DFT results

Compound	Case	Method	Remark	Hf 4f7/2 relative binding energy (substrate line set to zero) [eV]
amorphous HfO2 surface at a coverage of 6.7 F atoms per nm²	surface Hf atom (bonded to 3 O and 3 F, and to Cl of the adsorbate; 2.7 Å below the adsorbate-free surface's top heavy atom) beside reacted Si2Cl6 (split into Cl5FSi2 (with F from the slab, on Hf) and Cl (on Hf)), areal coverage of 0.84 per square nanometer	PBEsol ΔSCF on r2SCAN+rVV10 geometries	its lab check passed, but had no case like this; one small patch, and a learned potential made the glass; the surface is metastable, as it has a lower form; other products may be lower; less sure for a transition metal in a compound	0.79